Simulation summary

formula; space group; system; theory; remark; substitution energy [eV]
tetragonal GaZr2Sb3; P-4m2; Zn-for-Ga substitution, 1/4 substitution; DFT (r2SCAN); -; 0.35
CdI2-type titanium(IV) telluride; -; Ga-for-Ti substitution, 1/9 substitution; r²SCAN+D3(BJ); -; 2.48
Y2Pd2In; P4/mbm; Ni substituting for Pd, 1 in 12; DFT (r2SCAN); -; 1.12
cubic InPtBa2O6; Fm-3m; C-for-O substitution, 1/24 substitution; MACE-MPA-0 (machine-learned potential); -; 5.04
monoclinic ZnBe2Te3; Cc; Ag-for-Zn substitution, 1/6 substitution; DFT (PBEsol); -; 1.33
monoclinic NbZrNO3; P21; In-for-Zr substitution, 1/4 substitution; r²SCAN+D3(BJ)-ATM; doubtful: it includes the strain energy of another functional's geometry; 7.11
trigonal ordered InP0.5Sb0.5; P3m1; S-for-P substitution, 1/9 substitution; DFT (r2SCAN); -; -0.17
monoclinic Pt2Te3; C2/m; Ge-for-Pt substitution (next to 3 Pt and 3 Te), 1/12 substitution; vdW-DF3-opt1; doubtful: it includes the strain energy of another functional's geometry; 1.08